Simulation summary

When Al2O3 (R-3c) is measured, the mean surface energy is 1 J/m² (from equilibrium with liquid nickel, sessile drop). Calculations on a (10-11) slab of sapphire (aluminum oxide) (9.9 Å film) with DFT-PBEsol (remark: doubtful: it includes the strain energy of another functional's geometry) yield a surface energy per unit area of 2.36 J/m2. Calculations on a (110) slab of L10 PtCo (11.4 Å film) with DFT-PBEsol (remark: doubtful: it includes the strain energy of another functional's geometry) yield a surface energy per unit area of 2.57 J/m2. Calculations on a (10-10) slab of mercuric sulfide (HgS) [P63mc, #186] (10.8 Å film) with revTPSS (remark: doubtful: it includes the strain energy of another functional's geometry) yield a surface energy per unit area of 0.21 J/m2. With DFT (LDA), we obtain for a (11-20) slab of Sn2Pb3SSe4 [R3m, #160] (8.5 Å film) (remark: doubtful: it includes the strain energy of another functional's geometry) a surface energy per unit area of 0.40 J/m2. With PET-OMAD-S (machine-learned potential), we obtain for a (110) slab of Al2AgTi [P4/mmm, #123] (10.2 Å film) a surface energy per unit area of 1.52 J/m2. With DFT-PBE, we obtain for a (100) slab of In4K [I4/mmm, #139] (4.9 Å film) a surface energy per unit area of 0.37 J/m2. Calculations on a (110) slab of Co3Ru2Si5 [P4/mmm, #123] (6.1 Å film) with DFT-PBEsol yield a surface energy per unit area of 1.38 J/m2. With PET-OMat-S (machine-learned potential), we obtain for a (010) slab of Nb3TaAsP3 [Cm, #8] (6.7 Å film) a surface energy per unit area of 2.41 J/m2. With PW91, we obtain for the (11-20) surface of B2NP [R3m] (7.2 Å film) (remark: doubtful: it includes the strain energy of another functional's geometry) a surface energy per unit area of 0.54 J/m2. With rev-vdW-DF2, we obtain for the (010) surface of ScInN2 [Pmmn] (4.6 Å film) (remark: doubtful: it includes the strain energy of another functional's geometry) a surface energy per unit area of 1.10 J/m2. With PET-MAD-S 1.6 (machine-learned potential), we obtain for a (10-10) slab of hexagonal caesium cadmium bromide (19.8 Å film) a surface energy per unit area of 0.11 J/m2. Calculations on the (110) surface of zinc-blende AlAs [F-43m] (10.1 Å film) with MACE-MPA-0 (machine-learned potential) yield a surface energy per unit area of 0.66 J/m2. With DFT-PBEsol, we obtain for the (010) surface of orthorhombic CsPbBr3 [Pnma] (4.5 Å film) a surface energy per unit area of 0.13 J/m2. With DFT-PBEsol, we obtain for the (010) surface of HfZrTiN3 [Imm2] (8.9 Å film) a surface energy per unit area of 1.61 J/m2. Measurements on ZrO2 (monoclinic, P21/c) find a mean surface energy of 1.9 J/m² (surface enthalpy, derived from calorimetric data). With rigid-ion Morse (force field), we obtain for a (010) slab of baddeleyite (zirconium dioxide) (7.9 Å film) a surface energy per unit area of 3.82 J/m2. With DFT (LDA), we obtain for a (010) slab of MoTi [Cmmm, #65] (13.9 Å film) (remark: doubtful: it includes the strain energy of another functional's geometry) a surface energy per unit area of 2.49 J/m2.